PET-MAD-S 1.6 (machine-learned potential) gives a neutral Si-on-Ge antisite (next to 2 C) in Ge3Si5C6 (Cm) (42-atom cell, from the pure elements) a formation energy of -0.6 eV.
rev-vdW-DF2 predicts that neutral antisite arsenic on the scandium sublattice (next to 3 As and 3 S) in Sc₆SbAs₃S₂ (P1̄) (supercell size: 36 atoms, reference: pure elements) (remark: doubtful: it includes the strain energy of another functional's geometry) has a formation energy of 4.1 eV.
r²SCAN+D3(BJ) gives a neutral indium vacancy (site 6 of 6) in In₂NAs (P1) (supercell size: 24 atoms, reference: pure elements) a formation energy of 4.2 eV.
HSE06 predicts that a neutral O interstitial in Sn5STe4 (C2/m) (30-atom cell, from the pure elements) (remark: doubtful: it includes the strain energy of another functional's geometry) has a formation energy of -0.6 eV.
MACE-MPA-0 (machine-learned potential) predicts that a neutral thallium vacancy (next to 4 Br, 2 I and 1 Tl) in Tl₅Br₃I₂ (C2/m) (supercell size: 30 atoms, reference: pure elements) has a formation energy of 1.6 eV.
PBEsol gives neutral interstitial palladium in Y₃PdIn₅ (P31m) (supercell size: 27 atoms, reference: pure elements) a formation energy of 0.6 eV.
PBEsol predicts that neutral oxygen at an interstitial site in NaSrGaF₆ (P312) (supercell size: 27 atoms, reference: pure elements) has a formation energy of 2.3 eV.
r2SCAN predicts that neutral hydrogen at an interstitial site in PtPd₃In₄ (R3̄m) (supercell size: 32 atoms, reference: pure elements) has a formation energy of 0.8 eV.
PET-OMat-S (machine-learned potential) gives a neutral iridium vacancy (6-fold site) in Ir₃Ni₅Si₈ (Cm) (supercell size: 32 atoms, reference: pure elements) a formation energy of 2.4 eV.
r2SCAN gives neutral lithium at an interstitial site in MoO₃ (Pnna) (supercell of 32 atoms, under molybdenum-rich conditions) a formation energy of -2.5 eV.
HSE06 predicts that a neutral tellurium vacancy in CsAuTe₂Se (C2/c) (supercell size: 40 atoms, reference: pure elements) (remark: doubtful: it includes the strain energy of another functional's geometry) has a formation energy of 0.3 eV.
BEEF-vdW predicts that a neutral molybdenum vacancy (next to 2 Mo and 6 W) in W₅Mo₃ (Pmm2) (supercell of 32 atoms, under tungsten-rich conditions) (remark: doubtful: it includes the strain energy of another functional's geometry) has a formation energy of 3.3 eV.
PBEsol gives a neutral S vacancy (site 4 of 4) in Cd4ZnS4Te (Cm) (30-atom cell, from the pure elements) a formation energy of 3.1 eV.
HSE06 gives a neutral nitrogen vacancy (site 1 of 3) in In₄N₃As (P3m1) (supercell size: 32 atoms, reference: pure elements) (remark: doubtful: it includes the strain energy of another functional's geometry) a formation energy of 1.4 eV.
r2SCAN gives a neutral lead vacancy (site 3 of 4) in Pb₄Sn₃S₇ (Imm2) (supercell size: 28 atoms, reference: pure elements) a formation energy of 1.3 eV.
MACE-MPA-0 (machine-learned potential) predicts that neutral antisite copper on the tellurium sublattice (next to 3 Cu and 1 In) in CuInTe₂ (Pmn2₁) (supercell size: 32 atoms, reference: pure elements) (remark: doubtful: a label or description may not fit the structure that was computed) has a formation energy of 1.8 eV.
SCAN+rVV10 gives a neutral tellurium vacancy (site 1 of 6) in Cd₄HgZnTe₆ (Cm) (supercell size: 36 atoms, reference: pure elements) (remark: doubtful: it includes the strain energy of another functional's geometry) a formation energy of 2.8 eV.
r2SCAN predicts that neutral antisite palladium on the silicon sublattice in Mg₂Pd₃Si (R3̄m) (supercell size: 24 atoms, reference: pure elements) has a formation energy of 1.8 eV.
r²SCAN+SOC gives a neutral molybdenum vacancy in TiMo₂Ge₆ (C222) (supercell size: 36 atoms, reference: pure elements) (remark: doubtful: it includes the strain energy of another functional's geometry) a formation energy of 1.8 eV.
r2SCAN gives neutral antisite silicon on the magnesium sublattice in Mg₃RhAl₃Si₂ (P31m) (supercell size: 54 atoms, reference: pure elements) a formation energy of 1.2 eV.
LDA gives a neutral phosphorus vacancy in Al₅PSb₄ (I4̄) (supercell size: 40 atoms, reference: pure elements) (remark: doubtful: it includes the strain energy of another functional's geometry) a formation energy of 4.2 eV.
PBEsol predicts that a neutral silicon vacancy (next to 8 Mo and 2 Si) in TaMo₄Si₃ (C2/c) (supercell size: 32 atoms, reference: pure elements) has a formation energy of 2.7 eV.
PET-OMAD-S (machine-learned potential) predicts that neutral antisite copper on the zinc sublattice (next to 10 Cu and 4 Zn) in Cu₄Zn₃ (I4/mmm) (supercell of 35 atoms, under zinc-rich conditions) has a formation energy of 0.4 eV.
BEEF-vdW gives neutral antisite bismuth on the silver sublattice in AgCuIn₂Bi₂ (F222) (supercell size: 36 atoms, reference: pure elements) (remark: doubtful: it includes the strain energy of another functional's geometry) a formation energy of 1.4 eV.